Re (space group P63/mmc), free-standing 1.9 nm thick (10-11) film, 18 atomic layers, both faces Re-terminated and cut 0.35 Å above the next layer | DFT-r2SCAN (remark: this method missed its lab check on elements' work functions) | Φ: 4.99 eV
initially bare Rh(111), after adsorbing 12.1 O per nm², 0.75 nm² cell | r²SCAN+rVV10 (remark: a rebuilt layer, which a real surface needn't reach; r2SCAN+rVV10's magnetism here may be an artefact; this method missed its lab check on level shifts) | electron work function: 6.54 eV | shift in work function (ΔΦ) caused by the surface modification: 1.30 eV